## Sn2GeSi2 [R3m], under biaxial strain of -1% in the (0001) plane
DFT (PBEsol) results
ε_⊥ (normal to the (0001) plane): 0.474 %